First-principles data

Task: estimate the LAK on r2SCAN geometries result for an In atom (neighbours O at 2.14, 2.15, 2.17, 2.21 and 2.21 Å; H at 1.87 Å; nearest metal Ga at 3.08 Å; 1.87 Å from the defect) at an O vacancy holding one H (charge +1; as H on metal; the missing O was bonded to 2 In and 1 Ga; nearest metals In at 1.9 Å, In at 2.1 Å, Ga at 2.7 Å, Ga at 3.1 Å and Ga at 3.4 Å) in amorphous In-Ga-Zn oxide (In:Ga:Zn = 3:2:1) (remark: such values missed their lab check, which had only other elements; a learned potential made the glass; the sign means little, as η is near 1).
Answer: nuclear quadrupole interaction constant C_Q(¹¹⁵In) 120 MHz and EFG asymmetry parameter η 0.91

Q: What does r²SCAN give for phosphorus at the symmetric [-111] tilt boundary Σ7 (321) of fcc iridium (substituting for Ir, 3.62 solute atoms per nm²) (remark: the solute changed the boundary's structure)?
A: The d_min(P-Ir) is 2.33 angstrom, the Q_Bader of solute P is 0.25 e and the solute-induced expansion normal to the boundary (relative to the clean boundary) is 0.00 angstrom.

Task: estimate the r²SCAN result for a Zn atom (neighbours O at 1.96, 2.04, 2.04 and 2.05 Å; nearest metal In at 3.07 Å; 2.5 Å from the defect) at interstitial H (charge +1; as a hydroxyl; nearest metals Zn at 2.5 Å, Zn at 2.5 Å, Zn at 2.6 Å, In at 2.7 Å and In at 3.2 Å) in amorphous In-Ga-Zn oxide (In:Ga:Zn = 2:1:3) (remark: not checked against measurements; a learned potential made the glass; includes a lasting rearrangement of the glass; without the cell's charged background, about 0.2 eV higher per unit of positive charge; with the core hole its sign may differ).
Answer: Zn 1s binding energy shift without final-state effects, relative to the Zn average in the defect-free film 0.51 eV and initial-state contribution to the Zn 1s binding energy shift, referenced to the same atom with no defect present 0.49 eV

Q: What does DD-r2SCAN give for C on O's site next to a vacancy of O in α-Al2O3 [R-3c] (net spin 1 μB at charge -1 and 0 μB at charge -2, in a metastable form at charge -1) (remark: such barriers missed their lab check, and real ones can be far lower)?
A: The ΔE_b for electron capture, q = -1 (classical, from potential energy curves along the configuration coordinate) is 1.19 eV and the Marcus activation energy for electron capture by the defect in charge state -1 is 1.22 eV.

Q: What does DD-PBE0 on HSE06 geometries give for Ca on Al's site next to a vacancy of N in wurtzite AlN [P63mc] (charge +1, spin 1/2, about Cs symmetry, nucleus: Al with 4 N at 1.87 to 1.93 Å, 2.97 Å from the atom with the most spin, mean of 2 alike) (remark: the sign means little, as η is near 1)?
A: The ²⁷Al C_Q is 3.51 MHz.

Task: estimate the r2SCAN on HSE06 geometries result for Sr on Hf's site next to a vacancy of O in HfZrO4 [Pc] (polar orthorhombic phase, Hf and Zr in alternate (001) planes, charge +1, spin 1/2, on the O site with 2 Hf and 1 Zr at a mean 2.11 Å, about C1 symmetry, nucleus: Zr with 7 O at 2.07 to 2.26 Å, 2.07 Å from the atom with the most spin) (remark: this charge is never the stable one; the isotropic part is numerically unsure by about 3 MHz; the isotropic part lacks core polarization; in a test radical the isotropic part was over 25% off the all-electron value).
Answer: a_iso(⁹¹Zr) 6.19 MHz

Q: What does HISS give for Al on Si's site next to a vacancy of O in α-quartz SiO2 [P3221] (net spin 0 μB at charge +1 and 1 μB at charge 0, in a metastable form at charge 0) (remark: one charge is never the lowest (negative U); this method missed its lab check)?
A: The ε(+/0) − E_v is 6.59 eV and the donor ionization energy (+/0) is 2.39 eV.

Q: What does r²SCAN give for an In atom (bonded to 4 O and 1 H; to 5 O without the defect; 2.09 Å from the defect) at an O vacancy holding one H (charge +1; as H on metal; the missing O was bonded to 3 In and 1 Zn; nearest metals In at 2.1 Å, In at 2.2 Å, Zn at 2.2 Å, In at 2.4 Å and Ga at 2.9 Å) in amorphous InGaZnO_x (In/Ga/Zn molar ratio 3/1/1) (remark: not checked against measurements; a learned potential made the glass; without the cell's charged background, about 0.2 eV higher per unit of positive charge; with the core hole its sign may differ)?
A: The In 1s binding energy shift without final-state effects, relative to the In average in the defect-free film is 0.25 eV and the initial-state contribution to the In 1s binding energy shift, referenced to the same atom with no defect present is 0.52 eV.

Q: What does r2SCAN+rVV10 give for the reaction O-H* + O-In(acac)2* → (O)2In(acac)* + Hacac (later ligand exchange; following O-H* + In(acac)3 → O-In(acac)2* + Hacac; the grafted In is bonded to one O and one OH of the surface) on bixbyite-structure In₂O₃(111) surface hydroxylated with 3.4 bridge-bonded OH per nm² (1.78 nm² cell)?
A: The zero-point energy difference between transition state and initial state is -0.09 eV.

Q: What does HSE06 on r2SCAN geometries give for a Ga atom (bonded to 4 O; 3.83 Å from the defect) at an O vacancy holding one H (charge -1; as H on metal; the missing O was bonded to 1 Ga and 2 Zn; nearest metals Zn at 1.5 Å, Zn at 2.1 Å, Ga at 2.7 Å, Ga at 2.9 Å and Ga at 3.4 Å) in amorphous Ga-Zn-O with Ga:Zn = 1:1 (remark: such values missed their lab check; a learned potential made the glass; metals trap two of the electrons)?
A: The ⁷¹Ga QCC (C_Q) is 15.7 MHz.

Q: What does r2SCAN molecular dynamics give for the recoil ejection of H from the surface of initially bare Si(100), with buckled dimers (p(2×2)), then modified (added H: 10.2 per nm²) (kick along the outward normal to the H atom, which has 1 H-Si bond to the surface and is outermost, 1.18 nm² cell at 0 K) (remark: this method missed its lab check on differences between elements' cohesive energies; from the kinematics of one elastic head-on hit from behind, so not a sputtering threshold)?
A: The He ion energy required to give the threshold recoil in a head-on elastic collision is 5.60 eV, the Ne ion energy required to give the threshold recoil in a head-on elastic collision is 19.8 eV, the Ar ion energy required to give the threshold recoil in a head-on elastic collision is 37.5 eV, the Kr ion energy required to give the threshold recoil in a head-on elastic collision is 76.6 eV, the Xe ion energy required to give the threshold recoil in a head-on elastic collision is 119 eV and the min. e-beam energy for threshold recoil is 1.65 keV.

Q: What does r2SCAN molecular dynamics give for a recoil event initiated on the nitrogen sublattice of cubic BN [F-43m] (bonded to 4 B, 184-atom cell at 0 K, kicked about 3° off [111], 68° from pointing at a bonded neighbour, on a line that passes 0.2 Å from the B atom 4.7 Å ahead)?
A: The max. PKA displacement (E_PKA = 11.9 eV) is 1.02 angstrom, the max. PKA displacement (E_PKA = 14.3 eV) is 1.13 angstrom, the max. PKA displacement (E_PKA = 17.2 eV) is 1.24 angstrom, the max. PKA displacement (E_PKA = 20.6 eV) is 1.37 angstrom, the max. PKA displacement (E_PKA = 24.8 eV) is 1.52 angstrom and the max. PKA displacement (E_PKA = 29.7 eV) is 1.73 angstrom.

Task: estimate the r2SCAN with half a core hole result for an O atom (neighbours Ga at 1.82 Å (which has 4 O), Zn at 2.00 Å (4 O), In at 2.18 Å (6 O)) in amorphous InGaZnO_x (In/Ga/Zn molar ratio 1/4/1) (defect-free, quenched sample 5, 1 eV broadening, energy scale calibrated to ZnO's measured peak) (remark: not checked against measurements; a learned potential made the glass).
Answer: O K-edge XAS peak cross-section (1st of 3 peaks) 1.00 Mb, cross section at the 2nd of 3 maxima in the O K-edge NEXAFS 1.24 Mb and O K-edge XANES peak cross-section (peak 3 of 3) 0.55 Mb

Q: What does r2SCAN-D4//ωB97X-D3(BJ) give for the gas-phase abstraction Cu(P(CH3)3)(acac) + CH3 → Cu(CH3C(O)CHC(CH2)O)(P(CH3)3) + CH4 (acac: acetylacetonate) (remark: the same calculation in ωB97M-V missed its lab check on activation energies)?
A: The activation enthalpy at 298 K relative to the separated reactants on the doublet surface is 23.4 kJ/mol.

Q: What does optB88-vdW//rev-vdW-DF2 give for AlH₂(N(CH₃)₂) on the Al-termination of Ni₂Al₃(10-11) (remark: the same calculation in rev-vdW-DF2 missed its lab check on binding energies)?
A: The harmonic Gibbs free energy of adsorption at 10 Pa and 200 °C is -1.32 eV, the harmonic Gibbs free energy of adsorption at 10 Pa and 300 °C is -1.04 eV and the harmonic Gibbs free energy of adsorption at 10 Pa and 400 °C is -0.76 eV.

Q: What does HSE06 on r2SCAN geometries give for an In atom (bonded to 5 O; to 6 O without the defect; 2.59 Å from the defect) at an O vacancy (charge 0; the missing O was bonded to 3 In and 1 Ga; nearest metals Ga at 1.6 Å, In at 2.1 Å, In at 2.6 Å, In at 2.6 Å and Ga at 3.6 Å) in amorphous In-Ga-O with In:Ga = 1:1 (remark: such values missed their lab check, which had only other elements; a learned potential made the glass)?
A: The nuclear quadrupole interaction constant C_Q(¹¹⁵In) is 209 MHz.

Q: What does optB88-vdW//rev-vdW-DF2 give for the reaction SiH3SiH2SiH2* → SiH3SiH2* + SiH2* on Si-terminated HfSi(210) (axes b < c < a) (remark: the same calculation in rev-vdW-DF2 missed its lab check; an adsorbate has partly split; the saddle has no imaginary mode on a rigid slab)?
A: The forward activation barrier from the adsorbed reactant is 0.27 eV.

Task: estimate the ωB97X-D3(BJ) result for gaseous Cr(CO)4(SMe2)⁺ (doublet, cation of: tetracarbonyl(dimethyl sulfide)chromium) (remark: a ground state's spin is unsure).
Answer: Hirshfeld charge q(Cr) 0.34 e, lowest carbonyl ligand Hirshfeld charge q(CO) 0.03 e, highest Hirshfeld charge on any carbonyl ligand 0.12 e, Hirshfeld fragment charge of the dimethyl sulphide ligand 0.39 e, Cr Hirshfeld spin population 0.92 and min. Hirshfeld spin pop., single carbonyl ligand -0.03

Q: What does LDA give for a parallel bilayer of MgCl2 on GaS in AbbA BcA stacking (sites lettered from the bottom, anions in capitals, strained to a common lattice) (remark: not checked against measurements)?
A: The energy of the valence band top measured from the vacuum level above is -6.259 eV and the CBM energy referenced to the top-surface vacuum level is -3.873 eV.

Q: What does rev-vdW-DF2//r2SCAN+rVV10 give for the reaction CoCp(CO)2 → Co(C5H5)(CO)* + CO (neutral ligand's displacement) on hydroxylated monoclinic HfO₂(-111) with 2.3 terminal and 2.3 bridging OH/nm² (1.31 nm² cell) (remark: not checked against measurements; a spin crossing wasn't calculated; its electronic state is in doubt; the barrier may be largely the molecule's release from another site)?
A: The activation energy with respect to the adsorbed reactant is 1.52 eV, the apparent activation energy (TS relative to the separated reactants) is 0.75 eV and the activation energy of the reverse reaction starting from the adsorbed products is 0.39 eV.

Q: What does RPBE give for hexagonal Ti₂AlC [P6₃/mmc] (MAX-phase structure, in tension along [2-1-10], other stresses relaxed) (remark: not checked against measurements)?
A: The engineering tensile strain at peak stress is 20 %.

Task: estimate the LAK on r2SCAN geometries result for rutile GeO₂:H (P42/mnm) with H_O on 2.08% of O sites, 1.5×10²¹ cm⁻³ (periodic array of neutral dopants, at the undoped r2SCAN lattice, no spin-orbit coupling) (remark: not checked against measurements; one dopant per cell can't show mixed charge states).
Answer: free-electron density normalized to the dopant density (n/N_dop) 1

Task: estimate the ωB97M-V//ωB97X-D3(BJ) result for the gas-phase ligand exchange GeCl(CH3)3 + Al(CH3)3 → Ge(CH3)4 + Al(CH3)2Cl.
Answer: transmission coefficient κ (Eckart tunneling, highest TS, 100 °C) 1, transmission coefficient κ (Eckart tunneling, highest TS, 200 °C) 1, transmission coefficient κ (Eckart tunneling, highest TS, 300 °C) 1 and transmission coefficient κ (Eckart tunneling, highest TS, 400 °C) 1

Q: What does ωB97M-V//r2SCAN+rVV10 give for NH₂ on hydroxylated MgO(111) (13.1 μ-OH per nm²) (coverage 1.09 per nm², intact) (remark: not checked against measurements)?
A: The electronic adsorption energy ΔE_ads, exothermic negative is -0.28 eV.